{"compound": "TaAu4", "space_group": "#139", "method": "PBEsol", "remark": "without LO-TO splitting", "highest optical phonon frequency at Γ [cm-1]": 171}